Simulation summary

r2SCAN gives the 24 In atoms in amorphous In-Ga-Zn oxide (In:Ga:Zn = 2:3:1) (defect-free, quenched sample 1) (remark: not checked against measurements; a learned potential made the glass) a standard deviation over atoms of the initial-state In 1s shift of 0.27 eV, a lowest initial-state In 1s binding-energy shift (relative to their mean) of -0.51 eV and a highest initial-state In 1s binding-energy shift (relative to their mean) of 0.51 eV.
r2SCAN+rVV10 predicts that lanthanum-doped ZrO₂, monoclinic P21/c polymorph, 6.25% cation-site substitution, 1.56% of O sites vacant as compensation (film constrained in plane to the (001) net of the polar phase, biaxially strained by -1%, own lowest-energy orientation, alloy modeled by one Zr₃₀La₂O₆₃ SQS) has a density of 5.983 g/cm³ and an effective polar phonon frequency of 344 cm-1.
detailed balance with unit sticking on RPBE//rev-vdW-DF2 predicts that the CH₂CH₂CH₂CH₂CHCH ring adsorbed on Ir(211) (remark: the same calculation in rev-vdW-DF2 missed its lab check on binding energies) has a log10 of the desorption rate constant in s⁻¹ (200 °C) of 8.5, a log10 of the desorption rate constant in s⁻¹ (300 °C) of 10.0 and a log10 of the desorption rate constant in s⁻¹ (400 °C) of 11.0.
r2SCAN-D4//ωB97X-D3(BJ) predicts that the gas-phase insertion pathway from In(CH₃)₃ + SiF₂ to In(SiF₂CH₃)(CH₃)₂ has a reaction enthalpy at 298 K of -198.3 kJ/mol.
r2SCAN+rVV10 gives the reaction [C4H10N]* + MoO2Cl2 → Cl* + [C4H10N]MoO2Cl* at a full inhibitor layer of butylamine (bound by BuNH2 + OH* → C4H10N* + H2O; 3.6 per nm²), less one molecule per cell, on amorphous Al₂O₃ surface with an OH density of 7.2 nm⁻² (cell footprint 1.11 nm²) (remark: an unconfirmed saddle; one patch of a glass that a learned potential made; other bonds change too; the slab has a lower form) a reacting Mo-N distance at the transition state of 3.16 Å, a reacting Cl-Al distance at the transition state of 3.17 Å and a reacting Mo-Cl distance at the transition state of 2.38 Å.
PBEsol gives nitrogen incorporated on the oxygen sublattice (N_O) in rock-salt magnesium oxide (defect charge +1, spin magnetic moment 2 μ_B) (remark: sensitive to a small gap between the defect's levels; one k-point may split these falsely by several percent) an on-site force constant of N (softest direction) of 8.0 eV/Å², an on-site force constant of N (intermediate direction) of 8.8 eV/Å² and an on-site force constant of N (stiffest direction) of 10.7 eV/Å².
r2SCAN gives an O atom (bonded to 3 Ga; 2.50 Å from the defect) at interstitial H (charge -1; as H on metal; nearest metals Ga at 1.5 Å, Ga at 1.8 Å, Ga at 3.0 Å, Ga at 3.1 Å and Ga at 3.2 Å) in amorphous Ga-Zn oxide (Ga:Zn = 5:1) (remark: not checked against measurements; a learned potential made the glass; usually not the lowest form at this charge; without the cell's charged background, about 0.2 eV higher per unit of positive charge; with the core hole its sign may differ) an initial-state O 1s binding-energy shift (relative to its element's mean in the defect-free film) of -0.88 eV and an initial-state O 1s binding-energy shift (relative to the same atom without the defect) of -0.45 eV.
r2SCAN gives an O atom (bonded to 2 In and 1 Ga; 3.28 Å from the defect) at interstitial H (charge -1; as a hydroxyl; nearest metals In at 2.6 Å, Ga at 2.6 Å, In at 2.8 Å, In at 2.8 Å and In at 3.1 Å) in amorphous In-Ga oxide (In:Ga = 3:1) (remark: such values missed their lab check; a learned potential made the glass; it may ionize in a larger cell; metals trap two of the electrons, and in HSE06 such forms are almost never as stable as charge +1; includes a lasting rearrangement of the glass) a quadrupole coupling C_Q of ¹⁷O of 4.01 MHz and a field-gradient asymmetry η of 0.60.
PBEsol (partly with r2SCAN force constants) + T-matrix and Boltzmann transport predicts that S on O's site in bixbyite In2O3 (space group Ia-3) (neutral, 1e20 defects/cm³) (remark: the same calculation in r2SCAN missed its lab check) has a lattice thermal conductivity at 200 K of 18.6 W/(m K), a lattice thermal conductivity at 400 K of 8.52 W/(m K) and a lattice thermal conductivity at 600 K of 5.79 W/(m K).
ωB97M(2)//PBE0-D3(BJ) gives the gas-phase reaction SiI3N(C(CH3)(NCH(CH3)2))(CH(CH3)2) → SiI3N(C(CH3)(NCH(CH3)2))(CHCH3) + CH3 (remark: not checked against measurements) a reaction enthalpy at 298 K of 335.3 kJ/mol.
PBEsol gives Naᵢ migration in zircon-type hafnium silicate (path: the lowest for long-range travel along one line, charge +1) (remark: not checked against measurements) a lowest principal value of the saddle's elastic dipole less the ground state's orientation average (positive if it expands the crystal) of -1.6 eV, a middle principal value of the saddle's elastic dipole less the ground state's orientation average (positive if it expands the crystal) of 1.3 eV and a highest principal value of the saddle's elastic dipole less the ground state's orientation average (positive if it expands the crystal) of 2.1 eV.
HSE06 predicts that V_O near the interface of m-ZrO₂ (001) over amorphous SiO₂ (depth 1.5 Å into m-ZrO₂ measured from interface 1, 3 Zr neighbours) (remark: one site in one model; includes a wider rearrangement of the stack; this method missed its lab check; includes rebonding) has a vertical level above valence band of monoclinic ZrO2 (charge +2 to +1) of 5.10 eV, a relaxation energy after the vertical transition (charge +2 to +1) of 1.58 eV, a vertical level above valence band of monoclinic ZrO2 (charge +1 to +2) of 2.17 eV, a relaxation energy after the vertical transition (charge +1 to +2) of 1.35 eV and a mass-weighted displacement ΔQ between the charge states (+2/+1) of 18.3 amu^½ Å.
transition-state theory on r2SCAN+rVV10 predicts that the reaction Si-OH + H2 → Si-H + H2O of one molecule with one Si-OH bond in a-SiO₂ with OH:Si = 1:6 (Si₃₆O₇₅H₆ cell) (single typical site, bond length 1.62 Å, target Si coordination: 4 O, leaving O coordination: 1 H and 1 Si, angle to the bond at O: 124°) (remark: not checked against measurements; the glass is a bond-switching model; no tunnelling or back reaction) has a log10 of the prefactor in s⁻¹ (including the zero-point term, 900 °C) of 11.3.
r2SCAN+rVV10 gives a C atom (bonded to 3 H and C) of intact adsorbed EtOH on bare Ge(100), with buckled dimers (p(2×2)) (coverage 0.78 per nm²) a bond length C-H of 1.09 Å, a bond length C-C of 1.50 Å and a height above the adsorbate-free surface's top heavy atom of 2.7 Å.
LDA predicts that the tetragonal polymorph of Hf₀.₅Zr₀.₅O₂ (P42/nmc) with cerium replacing 6.25% of the host cations (film constrained in plane to the (001) net of the polar phase, biaxially strained by 0%, own lowest-energy orientation, alloy modeled by one Hf₁₅Zr₁₅Ce₂O₆₄ SQS) (remark: not checked against measurements) has a shortest edge of the pseudocubic cell of 5.025 Å, a middle edge of the pseudocubic cell of 5.031 Å and a longest edge of the pseudocubic cell of 5.215 Å.
harmonic transition-state theory on optB88-vdW//rev-vdW-DF2 gives the reaction CH₃OH* + F* → CH₃O* + HF* on the Mo(110) surface (remark: the same calculation in rev-vdW-DF2 missed its lab check on barriers; a lower minimum lies just before the saddle) a log10 of the forward rate constant in s⁻¹ (200 °C, per site at unit coverages) of 8.7, a log10 of the forward rate constant in s⁻¹ (300 °C, per site at unit coverages) of 9.5 and a log10 of the forward rate constant in s⁻¹ (400 °C, per site at unit coverages) of 10.0.